Task: estimate the ωB97M-V//ωB97X-D3(BJ) result for the gas-phase dissociation GaCl2(NEt2)⁻ → GaCl(NEt2) + Cl⁻ (remark: not checked against measurements).
Answer: energy of dissociation at 0 K 1.95 eV

Task: estimate the DFT (LDA) result for perovskite-type CaTiO₃ in which yttrium replaces 4 of the calcium atoms and aluminum replaces 4 of the titanium atoms in 8 formula units (single SQS, zero stress, space group P1, pseudocubic axes with a ≤ b ≤ c) (remark: the same calculation in PBEsol on the r2SCAN+rVV10 structure missed its lab check).
Answer: electronic dielectric constant along a 5.03, high-frequency dielectric constant along b 5.02 and ε∞ (E ∥ c) 5.07

Task: estimate the r2SCAN-D4//ωB97X-D3(BJ) result for the gas-phase dissociative electron attachment e⁻ + InCl3(PMe3) → InCl2(PMe3) + Cl⁻ (remark: not checked against measurements).
Answer: 0 K thermochemical threshold energy 0.40 eV

Q: What does harmonic transition-state theory on optB88-vdW//rev-vdW-DF2 give for the reaction cyclo[C(CF3)CHC(CF3)OSiO]* → SiOC(CF3)(CHC(CF3)(O))* on Rh(211) (remark: the same calculation in rev-vdW-DF2 missed its lab check on barriers)?
A: The log10(k1/s⁻¹), forward step, T = 200 °C is 7.0, the log10(k1/s⁻¹), forward step, T = 300 °C is 8.0, the log10(k1/s⁻¹), forward step, T = 400 °C is 8.7 and the 300 °C reverse rate constant, log10(k/s⁻¹) is 8.9.

Task: estimate the DFT-PBEsol result for a random distribution of C on the Si sublattice of NiSi₂ (Fm3̄m) (2.9 defects per 100 lattice sites, i.e. 4% of the Si sublattice).
Answer: ρ_calc 4.89 g/cm^3 and volume dilatation referred to a perfect lattice of as many sites (uncertain by no less than 0.5 percentage points) -1.7 %

Task: estimate the PBEsol at r2SCAN's lattice result for N on O's site in alpha-quartz SiO2 (P3221) (charge +1, C1 symmetry).
Answer: average distance between the defect N atom and 2 neighboring Si atoms 1.761 Å

Task: estimate the RPBE//rev-vdW-DF2 result for an adsorbed layer of N,N'-dimethylacetamidinate (Me-amd) ligands on ruthenium (101̄5) (1.69 nm² cell, Me-amd: N,N'-dimethylacetamidinate) (remark: not checked against measurements).
Answer: average formation energy ΔE_form per adsorbed species at 0.6 adsorbates/nm², with gaseous CH₄, NH₃ and H₂ as references 4.01 eV, average formation energy ΔE_form per adsorbed species at 1.2 adsorbates/nm², with gaseous CH₄, NH₃ and H₂ as references 4.22 eV, average formation energy ΔE_form per adsorbed species at 1.8 adsorbates/nm², with gaseous CH₄, NH₃ and H₂ as references 4.40 eV, average formation energy ΔE_form per adsorbed species at 2.4 adsorbates/nm², with gaseous CH₄, NH₃ and H₂ as references 4.45 eV, average formation energy ΔE_form per adsorbed species at 3.0 adsorbates/nm², with gaseous CH₄, NH₃ and H₂ as references 4.81 eV and average formation energy ΔE_form per adsorbed species at 3.5 adsorbates/nm², with gaseous CH₄, NH₃ and H₂ as references 5.29 eV

Q: What does PBE0-D3(BJ)//ωB97X-D3(BJ) give for the gas-phase DI channel e⁻ + Hf(GeH₃)Cl₃ → 2e⁻ + Hf(GeH₃)Cl₂⁺ + Cl (remark: not checked against measurements)?
A: The 0 K thermochemical threshold energy is 12.69 eV.

Task: estimate the DFT-r2SCAN result for Li at a substitutional site in cubic diamond (C) (charge state 0, 3 unpaired spins) (remark: rough, as an atom is too loosely held to be harmonic).
Answer: bond-stretching force constant k between Li and its nearest C neighbor 15.5 eV/Å² and radial force constant kr between Li and each of the 2nd to 4th closest neighbouring C atoms 14.0 eV/Å²

Task: estimate the HSE06 on r2SCAN geometries result for an H atom (neighbours Ga at 1.60 Å (which has 3 O), Zn at 1.96 Å (4 O), Zn at 2.06 Å (4 O); nearest O at 2.53 and 2.63 Å) at interstitial H (charge -1; as H on metal; nearest metals Ga at 1.6 Å, Zn at 2.0 Å, Zn at 2.1 Å, Zn at 3.2 Å and Zn at 3.3 Å) in amorphous oxide with a metal composition of In:Ga:Zn = 1:3:6 (remark: such values missed their lab check, which had only other elements; a learned potential made the glass; usually not the lowest form at this charge).
Answer: ²H QCC (C_Q) 0.075 MHz and EFG asymmetry parameter η 0.33

Q: What does DFT-r2SCAN give for an O-site vacancy adjacent to H at an interstitial site in theta-Al₂O₃ (charge -1, at a 3-fold site of O, Cs symmetry, local vibrational mode: the 2nd highest of 3)?
A: The deuterium isotopic shift Δν in the harmonic approximation (D substituted for the defect H) is -467.8 1/cm and the harmonic frequency ratio r = ω(H)/ω(D) for deuterium substitution of the defect's hydrogen is 1.382.

Task: estimate the r2SCAN + Boltzmann transport with a constant relaxation time result for L12 Tl₃Y (geometry optimized at the r²SCAN level) (remark: this method missed its lab check on Hall coefficients for a constant mean free path; the mean Hall coefficient's sign depends on the scattering that is assumed).
Answer: low-field ordinary Hall constant at 295 K (positive if hole-like) -2.76 ×10⁻¹⁰ m³/C

Q: What does r2SCAN+rVV10//rev-vdW-DF2 give for MoO₂I₂(ads) → MoO₂I(ads) + I(ads) on Mo(110) at a C precoverage of 8.9 nm⁻² (A = 1.12 nm²) (remark: the same calculation in rev-vdW-DF2 missed its lab check on clean surfaces' barriers; the layer has a lower arrangement that the search missed; the surface itself rearranges; the layer rearranges into a higher form than its reference, and a lower one may exist; may include a further rebuilding of the surface; the clean surface's value is doubtful; the top lies below the separated reactants or products)?
A: The transition-state energy relative to that on the clean surface, both referenced to the gas phase is -0.25 eV.

Task: estimate the ωB97X-D3(BJ) result for gaseous AlMe(OEt)⁻ (singlet, anion of: ethoxo(methyl)aluminium).
Answer: Al–C interatomic distance (central atom to ligand) 2.037 Å, Al-O internuclear distance 1.796 Å and angle between the Al–C and Al–O bonds 97 °

Q: What does HISS give for an O vacancy near the interface of amorphous HfO2 on monolayer WS2 (2.1 Å into the amorphous HfO2 from interface 1, total charge +1, reaction: H in the O vacancy → the vacancy + H on a nearby anion) (remark: one path at one site in one model; the products have a lower arrangement; not checked against measurements)?
A: The activation energy of the reverse reaction is 0.38 eV and the ΔE = E_final − E_initial is 2.37 eV.

Task: estimate the r2SCAN-D4//ωB97X-D3(BJ) result for the gas-phase dissociation SnMe3(dmae) → SnMe2(dmae) + CH3 (dmae: 2-dimethylaminoethoxo) (remark: not checked against measurements).
Answer: ΔE_diss(0 K) 2.45 eV

Task: estimate the r2SCAN ΔSCF on r2SCAN+rVV10 geometries result for an O atom (in ClMoO2; bonded to Mo) of the adsorbed product of the step O-H* + MoO2Cl2 → O-MoO2Cl* + HCl on hydroxylated monoclinic HfO₂ (001) facet with 7.6 μ-OH groups per nm² (surface coverage 0.95 nm⁻²) (remark: its lab check passed, but had no case like this; the product may have lower forms).
Answer: binding energy Eb of the oxygen 1s level with respect to the vacuum level of the surface without adsorbates (calibrated to one measured line) 535.74 eV, O 1s chemical shift referenced to the substrate's own O 1s line 0.44 eV, initial-state O 1s chemical shift referenced to the substrate signal 0.84 eV and O 1s XPS shift due to final-state effects, measured from the substrate's own peak -0.40 eV

Task: estimate the r2SCAN+rVV10 result for the reaction SiH3CH3(g) → SiH2CH3* + H* (dissociative adsorption) at the two atoms of one dimer (bare Si and bare Si) on clean Si(001)-(2×1) surface with one Sb substituted just below the reaction site (surface supercell of 2.36 nm²).
Answer: d_Si-Si (new bond, final state) 2.34 Å and new H-Si bond length in the product 1.49 Å

Q: What does r2SCAN ΔSCF on r2SCAN+rVV10 geometries give for a Cl atom (in Cl3W; bonded to W) of reacted WCl5 (split into Cl3W (on W) and 2 × Cl (on W)) on bare W(110) surface (surface coverage 0.88 nm⁻²) (remark: its lab check passed, but had no case like this; other products may be lower)?
A: The EB(Cl 2p3/2) (EF = 0, calibrated to one experimental line) is 197.82 eV.

Q: What does DFT-r2SCAN give for an O atom (bonded to 4 In; to 3 In without the defect; 3.36 Å from the defect) at interstitial H (charge -1; as a hydroxyl; nearest metals In at 2.2 Å, In at 2.4 Å, In at 2.5 Å, In at 3.0 Å and In at 3.4 Å) in am-In₂O₃ (remark: not checked against measurements; a learned potential made the glass; it may ionize in a larger cell; metals trap two of the electrons, and in HSE06 such forms are almost never as stable as charge +1; without the cell's charged background, about 0.2 eV higher per unit of positive charge; with the core hole its sign may differ)?
A: The initial-state O 1s core-level binding energy shift relative to the O average in the defect-free film is 0.02 eV and the change in the atom's initial-state O 1s binding energy on introducing the defect is 0.10 eV.

Task: estimate the DFT-r2SCAN result for nitrogen substituting for oxygen in amorphous indium gallium zinc oxide (In:Ga:Zn = 2:1:2) (O site originally coordinated by two Ga at 1.78 and 1.91 Å and one In at 2.15 Å) (remark: a learned potential made the glass; not checked against measurements, and a related check on crystals missed; the RPA puts such levels lower in energy; one site in one model).
Answer: transition level (+/−) below Ec 0.26 eV

Task: estimate the DFT-r2SCAN result for Se-doped wurtzite Zn₀.₆₇Mg₀.₃₃O (2.08% anion substitution) (fully relaxed, single Zn₃₂Mg₁₆O₄₇Se SQS, single domain) (remark: not checked against measurements).
Answer: piezoelectric stress constant e33 1.42 C/m2, piezoelectric stress constant e31 -0.61 C/m2, piezoelectric stress constant e15 -0.45 C/m2 and substrate-clamped piezoelectric coefficient (e31,f) -1.37 C/m2

Task: estimate the binary-encounter-Bethe (BEB) theory on Hartree-Fock orbitals with an ωB97M-V threshold result for gaseous RuBr4 (name: ruthenium tetrabromide) (remark: not checked against measurements; Hartree-Fock's electronic state may differ from DFT's).
Answer: kiz (Maxwellian, Te = 2 eV) 6.1e-16 m³/s, kiz (Maxwellian, Te = 3 eV) 4.8e-15 m³/s, kiz (Maxwellian, Te = 5 eV) 3.1e-14 m³/s and kiz (Maxwellian, Te = 10 eV) 1.5e-13 m³/s

Q: What does r2SCAN+rVV10 give for N-doped monoclinic Hf₀.₅Zr₀.₅O₂ (P21/c) with N on 3.12% of anion sites and charge-compensating vacancies on 1.56% of O sites (εxx = εyy = +2% referred to the polar phase's (001) plane, this phase's own lowest-energy orientation, one SQS realization, Hf₁₆Zr₁₆O₆₁N₂)?
A: The effective coordination number of nitrogen is 3.8 and the mean bond distance of N to its bonded neighbours is 2.134 Å.